Calculated properties

1. In5P3Sb2 in Imm2, (100) surface, 6.5 Å film: r2SCAN meta-GGA electron affinity χ 4.4 eV
2. BaSrZrTiO6 in F-43m: PBE+U average volume per atom 14 A^3/atom
3. Hf2ZrS6 in P-31m: DFT (PBE) (remark: doubtful: it includes the strain energy of another functional's geometry) E_f -1.6 eV/atom
4. HfSn2S5Se in Cm, two-dimensional crystal, 2 layers: vdW-DF-cx theoretical minimum direct band gap 1.221 eV
5. AlGa3SbAs3 in R3m: r2SCAN meta-GGA (remark: doubtful: it includes the strain energy of another functional's geometry) mixing energy relative to Al4SbAs3 and Ga4SbAs3 in the P-43m structure 1.810 meV/atom
6. molybdenum disulfide, two-dimensional crystal: HSE03 theoretical band gap Eg 2.0 eV
7. NbSi3C4 in R3m: DFT (PBEsol) lowest zone-centre optic mode frequency (negative when imaginary) 40.14 1/cm
8. Sb4Se3Te3 in C2/m, (010) surface, 4.2 Å film: rSCAN (remark: doubtful: it includes the strain energy of another functional's geometry) specific surface energy 0.1 J/m^2
9. TiVS2, (010) surface slab, about 12 Å thick (on the ordered crystal's own axes), with Hf for the outermost Ti: LDA (VWN) theoretical band gap Eg 0.0 eV
10. pyrite copper disulfide, Ni_Cu, 1 in 8: DFT-LDA N(E) within ~0.4 eV of EF 0.476 states/eV per atom
11. MgZn3Si4N8 in P1: BLYP average volume per atom 11 A^3/atom
12. Sr2ZrTiO6 in I4/m, (100) surface, 11.2 Å film: DFT (PBEsol) specific surface energy 1.1 J/m^2
13. WTiO4 in I-4m2, (100) surface, 5.8 Å film: DFT-LDA specific surface energy 1.8 J/m^2
14. cubic Laves phase ScNi2, neutral N_i, 24-atom cell, Ni-rich: MACE-MPA-0 (machine-learned potential) E_form 0.0 eV
15. nickel diarsenide in C2/c: DFT (PBEsol) Hill-averaged shear modulus GH 50.51 GPa, VRH-averaged elastic modulus E 127.8 GPa, ν (Hill average) 0.266, polycrystalline longitudinal sound velocity 4.835 km s⁻¹, shear sound speed (polycrystalline) 2.732 km s⁻¹
16. Ge7C in P-43m: DFT (PBE) volumetric mass density 5.234 g/cm3, avg. NN distance rNN 2.258 Å, lattice parameter a 5.486 Å, avg. distance from C to its 4 NNs 2.133 Å, avg. distance from Ge to its 4 NNs 2.419 Å